Simulation summary

Br6 K3 N1 (C2/m), start: HSE06 by derived from G₀W₀@HSE06 => widening of HSE06's gap by G0W0 1.60 eV
Ba1 H2 (P4_2/mnm), start: HSE06 by derived from G₀W₀@HSE06 => widening of HSE06's gap by G0W0 1.70 eV